DFT results

theta-aluminum oxide, F_O-H_i complex, charge 0, at a 3-fold site of O, C1 symmetry, atom: the defect's H, with 2 Al as neighbours | DFT-r2SCAN | highest local vibrational mode (LVM) frequency with only this atom allowed to move 1983 1/cm | Einstein-oscillator wavenumber ν̃_E for one atom vibrating along its second-stiffest axis in an otherwise rigid lattice 1677 1/cm | Einstein-oscillator wavenumber ν̃_E for one atom vibrating along its axis of smallest force constant in an otherwise rigid lattice 1180 1/cm
NH3-facilitated splitting of the Si–N linkage of Si(NH2)3-NH2 (a molecular model of silicon nitride) by water in aqueous media, 1 M etchant, 3 more waters treated explicitly, associative channel | ωB97M-V/SMD//B3LYP-D4 (remark: this method missed its lab check; ωB97M-V's Si-N barriers are far below those from measured etch rates) | activation free energy at 25 °C (largest rise from the reactants or any earlier minimum) 70.6 kJ/mol | log10 of the pseudo-first-order Eyring rate constant per bond in s⁻¹ at 25 °C and 1 mol/L etchant 0.4 | log k2 (Eyring, per bond, k2 in M⁻¹ s⁻¹, 25 °C, infinite dilution) 0.4
pristine Ir(111), Cl atom (in Cl3Sn; bonded to Sn, and to Ir of the surface; one of 3 alike) of reacted SnCl4 (split into Cl3Sn (on Ir) and Cl (on Ir)), adsorption density 0.98 nm⁻² | r2SCAN on r2SCAN+rVV10 geometries (remark: other products may be lower) | ground-state q_Bader(Cl) -0.49 e | Cl Bader charge (core-hole state, incl. hole charge) 0.00 e | increase in the adsorbate's Bader electron population with the core hole (an overestimate of the charge transfer) 0.65 | initial-state ΔBE(Cl 2p3/2) range across like atoms (max − min) 0.27 eV
S-doped Σ13 (510)[001] symmetric tilt grain boundary in fcc Cu, solute coverage of one atom per 0.98 nm² | RPBE (remark: only its sign in r2SCAN was checked against measurements) | change in ideal work of separation per segregant atom, Rice-Wang thermodynamic model, segregant at its most favourable site on either fracture surface (negative if embrittling) -1.57 eV
the gas-phase dissociation VCl3I → VCl2I + Cl | PBE0-D3(BJ)//ωB97X-D3(BJ) (remark: not checked against measurements) | bond strength (BDE, 0 K) 3.07 eV
gaseous SeCl(SMe), name: chloro(methanethiolato)selenium | ωB97M-V//ωB97X-D3(BJ) (remark: not checked against measurements) | vertical IE 9.03 eV | ionization energy (adiabatic) 8.59 eV | vertical electron affinity 0.33 eV | EA_adiab 1.67 eV | anion VDE 3.00 eV
substitutional fluorine impurity (F_O) in amorphous InGaZnO4, O site originally coordinated by Ga (1.92 Å) and three Zn (1.94, 1.99, 2.06 Å), EF at the CBM, referenced to ½F2 and ½O2 | HISS (remark: a learned potential made the glass; not checked against measurements; one site in one model) | energy of formation for charge state +1 -0.01 eV | energy of formation for charge state -1 1.04 eV
Al2Ti (Cmmm), 0.2 atomic percent excess aluminum, in the setting with a shorter than b | RPBE + transition-state theory with r2SCAN vibrations (remark: the same calculation in r2SCAN missed its lab check on diffusion in compounds; may not be converged with the cell's size; a lower path may exist) | local Arrhenius slope −kB ∂ln D/∂(1/T) at 300 °C for net-transport, non-tracer D of whole formula units along b 2.73 eV | common logarithm of the b-axis net-transport diffusivity (not the tracer value) of whole formula units in cm²/s at 100 °C -40.8 | common logarithm of the b-axis net-transport diffusivity (not the tracer value) of whole formula units in cm²/s at 300 °C -28.0 | common logarithm of the b-axis net-transport diffusivity (not the tracer value) of whole formula units in cm²/s at 400 °C -24.4
TiSi2(001) (Strukturbericht C54, clean surface), surface Ti atom (bonded to H and 7 Si, and to C and Ga of the adsorbate; level with the adsorbate-free surface's top heavy atom) beside reacted GaMe3 (split into C2H6Ga (on Si and Ti) and CH3 (on Si and Ti)), adsorption density 0.64 nm⁻² | PBEsol ΔSCF on r2SCAN+rVV10 geometries (remark: its lab check passed, but had no case like this; the thin slab distorts; the surface is metastable, as it has a lower form; its calibration, in a metal, may not carry over; other products may be lower) | titanium 2p3/2 electron binding energy below the Fermi level after calibration against a single experimental peak 453.82 eV
gas-phase dissociation Hf(CH2Ph)Cl3 → HfCl3 + CH2Ph | B2GP-PLYP-D3(BJ)//ωB97X-D3(BJ) (remark: not checked against measurements; spin-contaminated) | bond strength (BDE, 0 K) 3.27 eV
reaction of SiH3-Cl with F⁻ in water that breaks the Si–Cl bond, 1 M etchant, 3 more waters treated explicitly, associative channel | ωB97M-V/C-PCM//B3LYP-D4 (remark: this method missed its lab check; the change with temperature is unreliable; rough, as its top isn't a saddle) | log10 of the pseudo-first-order Eyring rate constant per bond in s⁻¹ at 80 °C and 1 mol/L etchant 7.0
reaction Al(CH3CH(CH2)CH3)2* → Al(CH3CH(CH2)CH3)* + CH3CH(CH2)CH3* on Al-terminated RuAl(100) | rev-vdW-DF2 (remark: this method puts whole depositions too far uphill) | reaction energy at infinite separation of the adsorbed species 0.31 eV